Computed values

rutile modification of TiO2, (100) film strained 50% of the way to the lattice of MoO2, space group C2, the ideal rutile cell's axes, single domain at 0 K and fixed strain; PBEsol (remark: the same calculation in r2SCAN+rVV10 missed its lab check; its symmetry isn't settled; undoped rutile TiO2 comes out much too soft); mean zero-frequency dielectric permittivity ε(0): 219; static out-of-plane permittivity: 149; εa(0): 149; static εr along b: 213; static permittivity εc: 294
CH3O adlayer on the Al-terminated Al3Ti(110) surface, surface cell area 1.4 nm²; rev-vdW-DF2 (remark: not checked against measurements; the surface itself rearranges; may be far too high, as forms that rebuild the surface were set aside); E_f/adsorbate (mean) at 12.9 per nm², gas references CH4, H2O and H2: 0.11 eV
NiAl (Pm-3m, no. 221), hydrogen interstitial defect, at 1 bar H2, assuming no compound formation; r²SCAN (remark: not checked against measurements); log10 of the hydrogen solubility (atoms per host atom) at 100 °C: -13.5; log10 of the hydrogen solubility (atoms per host atom) at 400 °C: -8.9; log10 of the hydrogen solubility (atoms per host atom) at 800 °C: -6.7
P42/mnm phase of SnO2 in which tungsten substitutes for 2.08% of the tin atoms (5.7×10²⁰ dopants per cm³), regularly spaced neutral dopants, constrained to the pristine r2SCAN cell, no SO coupling; TASK on r2SCAN geometries (remark: not checked against measurements; dopant states pin the Fermi level, so the carrier count is an estimate); mean energy of the second-lowest majority-spin W d level in the conduction band (above the valence band edge): 3.57 eV; bottom of the second-lowest majority-spin W d level in the conduction band (above the valence band edge): 3.42 eV; top of the second-lowest majority-spin W d level in the conduction band (above the valence band edge): 3.66 eV; filling of the second-lowest majority-spin W d level in the conduction band: 2 %; share on W of the second-lowest majority-spin W d level in the conduction band: 73 %
(0001) surface of β-Si3N4 bearing 6.0 NH2 and 6.0 NH per square nanometer, band of the umbrella of CH3 bonded to Si (one mode per cell) at the reacting site after the step N-H* + SiMe2(NMe2)2 → N-SiMe(NMe2)2* + CH4, cell area 1.5 nm²; r2SCAN+rVV10 (remark: not checked against measurements; the product may have lower forms); infrared band strength per cell for out-of-plane polarisation: 5.3 km/mol
gas-phase ion-pair formation e⁻ + InH2(hmds) → InH2⁺ + hmds⁻ + e⁻, hmds: bis(trimethylsilyl)amido; B2GP-PLYP-D3(BJ)//ωB97X-D3(BJ) (remark: not checked against measurements); 0 K thermochemical limit for the reaction: 7.71 eV
Σ15 (5-12)[11-2] symmetric tilt grain boundary in diamond-cubic C; r²SCAN (remark: not checked against measurements); bulk W_sep on the GB planes: 10.69 J m⁻²
Mg at the Mo/β-Si3N4 coincidence phase boundary, (110) plane of Mo against (0001) plane of β-Si3N4, substituting on the most open Mo site, one solute atom per 1.05 nm², matched at 15:2 surface cells, rotated by 19.5°, Si3N4 strained by 3.6% and 1.5%; r²SCAN (remark: not checked against measurements; an idealized interface, with no sites tried inside the Si3N4); impurity segregation energy with respect to the substitutional position in bulk Mo (negative = attractive): -1.17 eV